1. amorphous InGaZnO4 (cooled at 3 K/ps), O atom (bonded to 2 Ga and 1 Zn; 2.97 Å from the defect) at an O vacancy holding one H (charge -1; as H on metal; the missing O was bonded to 2 Ga and 2 Zn; nearest metals Zn at 1.3 Å, Zn at 1.6 Å, Ga at 2.3 Å, In at 2.8 Å and Ga at 3.2 Å): DFT-r2SCAN (remark: not checked against measurements; a learned potential made the glass; it may ionize in a larger cell; metals trap two of the electrons, and in HSE06 such forms are almost never as stable as charge +1; without the cell's charged background, about 0.2 eV higher per unit of positive charge; with the core hole its sign may differ) initial-state O 1s core-level binding energy shift relative to the O average in the defect-free film -0.20 eV, initial-state oxygen 1s core-electron binding energy minus that of the same atom without the defect -0.30 eV
2. a-InGaZnO (In:Ga:Zn = 1:1:4), O atom (bonded to 1 In and 3 Zn; 3.33 Å from the defect) at an O vacancy holding one H (charge +1; as H on metal; the missing O was bonded to 4 Zn; nearest metals Zn at 1.9 Å, Zn at 2.1 Å, Zn at 2.4 Å, Zn at 2.8 Å and Zn at 2.9 Å): DFT-r2SCAN (remark: not checked against measurements; a learned potential made the glass; without the cell's charged background, about 0.2 eV higher per unit of positive charge; with the core hole its sign may differ) initial-state O 1s core-level binding energy shift relative to the O average in the defect-free film 0.14 eV, initial-state oxygen 1s core-electron binding energy minus that of the same atom without the defect 0.03 eV
3. a-InGaZnO (In:Ga:Zn = 1:1:2), O atom (bonded to 1 In, 1 Ga and 2 Zn; 3.21 Å from the defect) at an O vacancy (charge +2; the missing O was bonded to 2 In and 2 Zn; nearest metals In at 2.0 Å, Zn at 2.4 Å, In at 2.5 Å, Zn at 3.2 Å and Zn at 3.3 Å): DFT-r2SCAN (remark: not checked against measurements; a learned potential made the glass; includes a lasting rearrangement of the glass; without the cell's charged background, about 0.2 eV higher per unit of positive charge; with the core hole its sign may differ) initial-state O 1s core-level binding energy shift relative to the O average in the defect-free film 0.85 eV, initial-state oxygen 1s core-electron binding energy minus that of the same atom without the defect 0.47 eV
4. a-InGaZnO (In:Ga:Zn = 2:2:1), O atom (neighbours Ga at 1.95 Å (which has 5 O), Ga at 2.05 Å (5 O), In at 2.19 Å (5 O), In at 2.29 Å (6 O)), defect-free, quenched sample 7: DFT-r2SCAN (remark: not checked against measurements; a learned potential made the glass) initial-state O 1s core-level binding energy shift relative to the O average in the defect-free film -0.09 eV
5. a-InGaZnO (In:Ga:Zn = 1:2:1), O atom (bonded to 2 In and 1 Ga; 2.92 Å from the defect) at an O vacancy holding one H (charge +1; as H on metal; the missing O was bonded to 3 In and 1 Ga; nearest metals In at 1.9 Å, In at 2.5 Å, In at 2.6 Å, Ga at 2.7 Å and Zn at 3.0 Å): DFT-r2SCAN (remark: not checked against measurements; a learned potential made the glass; includes a lasting rearrangement of the glass; without the cell's charged background, about 0.2 eV higher per unit of positive charge; with the core hole its sign may differ) initial-state O 1s core-level binding energy shift relative to the O average in the defect-free film -0.24 eV, initial-state oxygen 1s core-electron binding energy minus that of the same atom without the defect 0.06 eV
6. amorphous indium gallium oxide with an atomic In:Ga ratio of 1:1, O atom (of a hydroxyl; neighbours Ga at 1.96 Å (which has 5 O), In at 2.09 Å (6 O); H at 1.008 Å; 1.01 Å from the defect) at interstitial H (charge +1; as a hydroxyl; nearest metals Ga at 2.5 Å, Ga at 2.7 Å, In at 2.7 Å, In at 2.7 Å and Ga at 2.8 Å): DFT-r2SCAN (remark: not checked against measurements; a learned potential made the glass; without the cell's charged background, about 0.2 eV higher per unit of positive charge; with the core hole its sign may differ) initial-state O 1s core-level binding energy shift relative to the O average in the defect-free film 0.58 eV, initial-state oxygen 1s core-electron binding energy minus that of the same atom without the defect 1.14 eV
7. amorphous-phase Ga$_2$O$_3$, O vacancy holding one H (charge -1; with two electrons trapped on metals): DFT-r2SCAN (remark: not checked against measurements; a learned potential made the glass; without the cell's charged background, about 0.2 eV higher per unit of positive charge; with the core hole its sign may differ; some sites include a lasting rearrangement of the glass; most sites are probably less stable than at charge +1) O 1s core-level shift ΔE$_B$ in the initial-state approximation, averaged over all O within 4 Å of the defect and referenced to those atoms without the defect (mean value for 12 sites) -0.07 eV, initial-state O 1s ⟨E$_B$(with defect) − E$_B$(without defect)⟩ over the same O atoms within 4 Å of the defect (minimum of 12 sites) -0.26 eV, maximum over 12 defect sites of the mean initial-state O 1s core-level binding-energy shift of O atoms within 4 Å of the defect, relative to the same atoms without the defect 0.27 eV
8. amorphous indium zinc oxide with an atomic In:Zn ratio of 1:1, O atom (bonded to 4 Zn; 3.73 Å from the defect) at interstitial H (charge +1; as a hydroxyl; nearest metals Zn at 2.2 Å, Zn at 2.4 Å, Zn at 2.5 Å, In at 2.6 Å and In at 2.7 Å): DFT-r2SCAN (remark: not checked against measurements; a learned potential made the glass; includes a lasting rearrangement of the glass; without the cell's charged background, about 0.2 eV higher per unit of positive charge; with the core hole its sign may differ) initial-state O 1s core-level binding energy shift relative to the O average in the defect-free film 0.23 eV, initial-state oxygen 1s core-electron binding energy minus that of the same atom without the defect 0.22 eV
9. a-InGaZnO (In:Ga:Zn = 4:1:1), O atom (bonded to 3 In; 3.98 Å from the defect) at interstitial H (charge -1; as a hydroxyl; nearest metals In at 2.4 Å, In at 2.4 Å, In at 2.5 Å, In at 2.9 Å and Ga at 3.0 Å): DFT-r2SCAN (remark: not checked against measurements; a learned potential made the glass; metals trap two of the electrons, and in HSE06 such forms are almost never as stable as charge +1; includes a lasting rearrangement of the glass; without the cell's charged background, about 0.2 eV higher per unit of positive charge; with the core hole its sign may differ) initial-state O 1s core-level binding energy shift relative to the O average in the defect-free film -0.51 eV, initial-state oxygen 1s core-electron binding energy minus that of the same atom without the defect -0.05 eV
10. amorphous indium gallium oxide with an atomic In:Ga ratio of 1:5, O atom (bonded to 3 Ga; 3.00 Å from the defect) at interstitial H (charge +1; as a hydroxyl; nearest metals Ga at 2.4 Å, Ga at 2.5 Å, In at 2.7 Å, Ga at 2.8 Å and Ga at 3.0 Å): DFT-r2SCAN (remark: not checked against measurements; a learned potential made the glass; without the cell's charged background, about 0.2 eV higher per unit of positive charge; with the core hole its sign may differ) initial-state O 1s core-level binding energy shift relative to the O average in the defect-free film -0.21 eV, initial-state oxygen 1s core-electron binding energy minus that of the same atom without the defect 0.18 eV
11. a-InGaZnO (In:Ga:Zn = 1:4:1), O atom (bonded to 2 In and 2 Ga; 3.52 Å from the defect) at interstitial H (charge +1; as a hydroxyl; nearest metals Ga at 2.4 Å, Ga at 2.5 Å, Ga at 2.6 Å, Ga at 2.6 Å and In at 2.7 Å): DFT-r2SCAN (remark: not checked against measurements; a learned potential made the glass; without the cell's charged background, about 0.2 eV higher per unit of positive charge; with the core hole its sign may differ) initial-state O 1s core-level binding energy shift relative to the O average in the defect-free film -0.03 eV, initial-state oxygen 1s core-electron binding energy minus that of the same atom without the defect 0.10 eV
12. a-InGaZnO (In:Ga:Zn = 2:1:2), O atom (bonded to 3 In and 1 Zn; 3.95 Å from the defect) at an O vacancy holding two H (charge +2; as one H on metal and a hydroxyl; the missing O was bonded to 2 In and 2 Zn; nearest metals In at 2.2 Å, In at 2.6 Å, Zn at 2.7 Å, Zn at 3.0 Å and In at 3.8 Å): DFT-r2SCAN (remark: not checked against measurements; a learned potential made the glass; the structure isn't a minimum in HSE06; without the cell's charged background, about 0.2 eV higher per unit of positive charge; with the core hole its sign may differ) initial-state O 1s core-level binding energy shift relative to the O average in the defect-free film 0.04 eV, initial-state oxygen 1s core-electron binding energy minus that of the same atom without the defect 0.00 eV
13. a-InGaZnO (In:Ga:Zn = 2:3:1), O atom (bonded to 1 In and 2 Ga; 3.50 Å from the defect) at an O vacancy holding one H (charge -1; as H on metal; the missing O was bonded to 2 In and 1 Ga; nearest metals Ga at 1.8 Å, In at 2.2 Å, In at 2.2 Å, Ga at 3.4 Å and In at 3.5 Å): DFT-r2SCAN (remark: not checked against measurements; a learned potential made the glass; it may ionize in a larger cell; metals trap two of the electrons, and in HSE06 such forms are almost never as stable as charge +1; includes a lasting rearrangement of the glass; without the cell's charged background, about 0.2 eV higher per unit of positive charge; with the core hole its sign may differ) initial-state O 1s core-level binding energy shift relative to the O average in the defect-free film 0.26 eV, initial-state oxygen 1s core-electron binding energy minus that of the same atom without the defect 0.10 eV
14. amorphous In-Ga-Zn oxide (In:Ga:Zn = 3:2:1), O atom (bonded to 1 In, 1 Ga and 1 Zn; 3.83 Å from the defect) at an O vacancy (charge 0; the missing O was bonded to 2 In and 1 Zn; nearest metals In at 1.6 Å, In at 2.3 Å, Ga at 2.8 Å, Zn at 2.9 Å and Ga at 3.4 Å): DFT-r2SCAN (remark: not checked against measurements; a learned potential made the glass; with the core hole its sign may differ) initial-state O 1s core-level binding energy shift relative to the O average in the defect-free film -0.06 eV, initial-state oxygen 1s core-electron binding energy minus that of the same atom without the defect 0.34 eV
15. amorphous indium gallium oxide with an atomic In:Ga ratio of 2:1, O atom (neighbours Ga at 1.91 Å (which has 5 O), In at 2.23 Å (6 O), In at 2.47 Å (6 O), In at 2.50 Å (6 O), In at 2.52 Å (5 O); 2.79 Å from the defect) at interstitial H (charge -1; as H on metal; nearest metals In at 1.8 Å, In at 2.2 Å, Ga at 2.3 Å, In at 2.6 Å and Ga at 3.5 Å): DFT-r2SCAN (remark: not checked against measurements; a learned potential made the glass; usually not the lowest form at this charge; without the cell's charged background, about 0.2 eV higher per unit of positive charge; with the core hole its sign may differ) initial-state O 1s core-level binding energy shift relative to the O average in the defect-free film -0.10 eV, initial-state oxygen 1s core-electron binding energy minus that of the same atom without the defect -0.41 eV
16. amorphous indium zinc oxide with an atomic In:Zn ratio of 1:3, O atom (bonded to 3 In and 1 Zn; 3.41 Å from the defect) at interstitial H (charge -1; as H on metal; nearest metals Zn at 1.6 Å, Zn at 1.9 Å, In at 2.9 Å, Zn at 3.0 Å and Zn at 3.0 Å): DFT-r2SCAN (remark: not checked against measurements; a learned potential made the glass; usually not the lowest form at this charge; without the cell's charged background, about 0.2 eV higher per unit of positive charge; with the core hole its sign may differ) initial-state O 1s core-level binding energy shift relative to the O average in the defect-free film -0.09 eV, initial-state oxygen 1s core-electron binding energy minus that of the same atom without the defect 0.03 eV
17. a-InGaZnO (In:Ga:Zn = 5:1:3), O atom (bonded to 1 Ga and 2 Zn; 2.59 Å from the defect) at interstitial H (charge -1; as H on metal; nearest metals Zn at 1.7 Å, In at 1.8 Å, Zn at 2.6 Å, Zn at 3.1 Å and Ga at 3.2 Å): DFT-r2SCAN (remark: not checked against measurements; a learned potential made the glass; usually not the lowest form at this charge; without the cell's charged background, about 0.2 eV higher per unit of positive charge; with the core hole its sign may differ) initial-state O 1s core-level binding energy shift relative to the O average in the defect-free film -0.30 eV, initial-state oxygen 1s core-electron binding energy minus that of the same atom without the defect -0.10 eV
18. a-InGaZnO (In:Ga:Zn = 2:1:3), O atom (bonded to 2 In and 2 Zn; 3.38 Å from the defect) at an O vacancy (charge 0; the missing O was bonded to 2 In and 2 Zn; nearest metals Zn at 1.6 Å, In at 1.7 Å, In at 2.4 Å, Zn at 2.4 Å and Zn at 3.7 Å): DFT-r2SCAN (remark: not checked against measurements; a learned potential made the glass; with the core hole its sign may differ) initial-state O 1s core-level binding energy shift relative to the O average in the defect-free film -0.76 eV, initial-state oxygen 1s core-electron binding energy minus that of the same atom without the defect -0.28 eV
19. amorphous In-Ga-Zn oxide (In:Ga:Zn = 10:1:1), O atom (bonded to 4 In; 2.65 Å from the defect) at an O vacancy holding one H (charge +1; as H on metal; the missing O was bonded to 3 In; nearest metals In at 1.9 Å, In at 2.2 Å, In at 2.8 Å, In at 3.3 Å and In at 3.6 Å): DFT-r2SCAN (remark: not checked against measurements; a learned potential made the glass; without the cell's charged background, about 0.2 eV higher per unit of positive charge; with the core hole its sign may differ) initial-state O 1s core-level binding energy shift relative to the O average in the defect-free film 0.05 eV, initial-state oxygen 1s core-electron binding energy minus that of the same atom without the defect 0.08 eV
20. amorphous indium zinc oxide with an atomic In:Zn ratio of 1:5, O atom (bonded to 4 Zn; 3.54 Å from the defect) at interstitial H (charge +1; as a hydroxyl; nearest metals Zn at 2.4 Å, Zn at 2.4 Å, Zn at 2.4 Å, Zn at 2.5 Å and Zn at 2.5 Å): DFT-r2SCAN (remark: not checked against measurements; a learned potential made the glass; without the cell's charged background, about 0.2 eV higher per unit of positive charge; with the core hole its sign may differ) initial-state O 1s core-level binding energy shift relative to the O average in the defect-free film -0.52 eV, initial-state oxygen 1s core-electron binding energy minus that of the same atom without the defect 0.04 eV
21. amorphous indium zinc oxide with an atomic In:Zn ratio of 1:2, O atom (bonded to 1 In and 3 Zn; 3.56 Å from the defect) at interstitial H (charge +1; as a hydroxyl; nearest metals Zn at 2.4 Å, Zn at 2.6 Å, Zn at 2.6 Å, In at 2.7 Å and In at 2.8 Å): DFT-r2SCAN (remark: not checked against measurements; a learned potential made the glass; without the cell's charged background, about 0.2 eV higher per unit of positive charge; with the core hole its sign may differ) initial-state O 1s core-level binding energy shift relative to the O average in the defect-free film 0.59 eV, initial-state oxygen 1s core-electron binding energy minus that of the same atom without the defect -0.09 eV
22. amorphous Ga-Zn oxide (Ga:Zn = 5:1), O atom (bonded to 2 Ga and 1 Zn; 3.14 Å from the defect) at an O vacancy (charge 0; the missing O was bonded to 3 Ga; nearest metals Ga at 1.5 Å, Ga at 1.9 Å, Ga at 2.5 Å, Ga at 3.1 Å and Ga at 3.5 Å): DFT-r2SCAN (remark: not checked against measurements; a learned potential made the glass; with the core hole its sign may differ) initial-state O 1s core-level binding energy shift relative to the O average in the defect-free film -0.28 eV, initial-state oxygen 1s core-electron binding energy minus that of the same atom without the defect -0.33 eV
23. amorphous gallium zinc oxide with an atomic Ga:Zn ratio of 1:2, O atom (bonded to 1 Ga and 3 Zn; 3.18 Å from the defect) at interstitial H (charge -1; as a hydroxyl; nearest metals Ga at 2.3 Å, Zn at 2.4 Å, Ga at 2.7 Å, Ga at 2.8 Å and Zn at 2.9 Å): DFT-r2SCAN (remark: not checked against measurements; a learned potential made the glass; metals trap two of the electrons, and in HSE06 such forms are almost never as stable as charge +1; without the cell's charged background, about 0.2 eV higher per unit of positive charge; with the core hole its sign may differ) initial-state O 1s core-level binding energy shift relative to the O average in the defect-free film 0.12 eV, initial-state oxygen 1s core-electron binding energy minus that of the same atom without the defect 0.41 eV
24. amorphous In-Ga-Zn oxide (In:Ga:Zn = 5:1:6), O atom (bonded to 3 In and 1 Zn; 2.72 Å from the defect) at interstitial H (charge +1; as a hydroxyl; nearest metals Zn at 2.3 Å, Zn at 2.5 Å, In at 2.5 Å, In at 2.7 Å and In at 2.9 Å): DFT-r2SCAN (remark: not checked against measurements; a learned potential made the glass; without the cell's charged background, about 0.2 eV higher per unit of positive charge; with the core hole its sign may differ) initial-state O 1s core-level binding energy shift relative to the O average in the defect-free film 0.47 eV, initial-state oxygen 1s core-electron binding energy minus that of the same atom without the defect 0.10 eV